Simulation summary

Q: What does RPBE on PBEsol geometries give for W_Ta at the 71° mixed 1/2⟨111⟩ dislocation in tantalum metal [Im3̄m] (1/2⟨111⟩(110) slip system, dislocation line along ⟨111⟩, one defect every 8.5 Å along the dislocation) (remark: the same calculation in r2SCAN missed its lab check)?
A: The Eb to the dislocation, positive if attractive is 0.09 eV.

Q: What does rev-vdW-DF2//r2SCAN+rVV10 give for the reaction Al* + 3 F* + 2 SiBr4(g) → Al vacancy + AlFBr2(g) + 2 SiFBr3(g) at a top Al atom (originally bonded to 5 F) on α-AlF₃(112̄0) surface (1.39 nm² slab cell) (remark: r2SCAN+rVV10 missed its lab check on which materials etch)?
A: The overall reaction energy per removed atom is 3.05 eV.

Task: estimate the PBEsol result for charge-compensated La-doped HfO₂, space group Pbcn (No. 60), 6.25% cation-site doping, 1.56% of O sites vacant (in-plane lattice fixed to the polar phase's (111) plane at +3% biaxial strain, most stable orientation of this phase, one Hf₃₀La₂O₆₃ special quasirandom structure) (remark: not checked against measurements).
Answer: shortest axis of the pseudocubic unit cell 5.060 Å, intermediate pseudocubic lattice parameter 5.232 Å and largest pseudocubic lattice parameter 5.545 Å

Q: What does HSE06 give for Ce incorporated on the Mo sublattice in 2H-molybdenum diselenide (remark: not checked against measurements)?
A: The highest thermodynamically stable charge state is 0.00 e and the lowest value of q among the stable charge states is -2 e.

Q: What does rev-vdW-DF2 give for the band of the Ge-Cl stretch of Cl bonded to Ge (one mode per cell) at the reacting site after the step SiH2Cl2(g) → SiH2Cl* + Cl* (at two bonded surface atoms (bare Ge and bare Ge)) on otherwise H-terminated Si(110) (1.3 nm² per periodic cell) (remark: the product may have lower forms)?
A: The mean bond distance of the stretching bonds is 2.228 Å.

Q: What does r2SCAN+rVV10//rev-vdW-DF2 give for atomic N adsorbate on Si-terminated CoSi₂(111) with a preadsorbed N density of 9.9 per nm² (slab cell with a surface area of 1.12 nm²) (remark: the same calculation in rev-vdW-DF2 missed its lab check on clean surfaces; the surface itself rearranges; the layer rearranges into a higher form than its reference, and a lower one may exist; may include a further rebuilding of the surface)?
A: The formation energy relative to NH₃(g) and H₂(g) is -0.07 eV and the coverage-induced change in adsorption energy from the clean surface (positive if weaker) is -1.33 eV.

Task: estimate the HSE06 on r2SCAN geometries result for a Zn atom (bonded to 4 O at 1.92 to 2.09 Å) in a-Ga-Zn-O (cation ratio Ga:Zn = 1:1) (quenched structure 6, no defects) (remark: such values missed their lab check; a learned potential made the glass).
Answer: ⁶⁷Zn quadrupolar coupling constant C_Q 21.6 MHz

Task: estimate the HSE06 result for Os incorporated on the Ga sublattice in gallium(III) arsenide (most stable configuration of each charge state) (remark: the spin is unsure).
Answer: acceptor level (0/-1) above Ev 1.21 eV, pressure coefficient of the (0/-1) transition level relative to the valence band maximum 8 meV/GPa and linear pressure coefficient of E_CBM − ε(0/-1) 109 meV/GPa

Task: estimate the r2SCAN on r2SCAN+rVV10 geometries result for one Ne atom in a-Zr₂Al₂O₇ (at one cell's bottleneck, in a ring of 2 Al, 3 Zr and 5 O atoms, centred 1.5 Å from the nearest atom of the undisturbed glass, closest contact Ne to O 2.22 Å) (remark: not checked against measurements; a learned potential made the glass; bonds of the glass change).
Answer: gas permeation barrier, taken as the maximum insertion energy along the easiest path through the glass with respect to the free gas 3.43 eV and Ea for diffusion (highest transition state on the easiest route through the glass vs. the most stable site) 2.39 eV

Task: estimate the r2SCAN+rVV10 result for a single Ni atom adsorbed at an A-type, square-microfaceted step of Mg(0001) (remark: this method missed its lab check on metal adatoms; the adatom is metastable, as it's lower once it enters or rearranges the surface).
Answer: adsorption energy at the base of the step, with respect to an isolated atom (negative means binding) -3.858 eV

Q: What does LC-ωPBE-D3(BJ)/SMD//B3LYP-D4 give for aqueous Ge-O scission with HF₂⁻ as the etching species (GeF₃-OGe(OH)₃ cluster for GeO₂) (with 3 extra explicit water molecules and 1 M etchant, via an associative route) (remark: this method missed its lab check; the change with temperature is unreliable)?
A: The log10 of the pseudo-first-order Eyring rate constant per bond in s⁻¹ at 80 °C and 1 mol/L etchant is 5.3.

Q: What does r2SCAN-D4//rev-vdW-DF2 give for solid Fe(C9H12Br)2 (C9H12Br has SMILES CC(C)(C)[c-]1ccc(Br)c1) (molecular solid, space group: P21/c, formula units per primitive cell: 4) (remark: the same calculation in rev-vdW-DF2 missed its lab check on differences between like compounds)?
A: The sublimation energy excluding zero-point and thermal contributions is 104.0 kJ/mol, the ΔH_subl at 298 K (est., static energy less 2RT) is 99.0 kJ/mol and the D4 dispersion correction to the static sublimation energy is 71.5 kJ/mol.